| Compound | Functional | Remark | E$_{th}$ (thermochemical, 0 K) [eV] |
|---|---|---|---|
| dissociative attachment of a free electron to TiHF (gas phase, products TiF⁻ and H) | PBE0-D3(BJ)//ωB97X-D3(BJ) | not checked against measurements | 1.86 |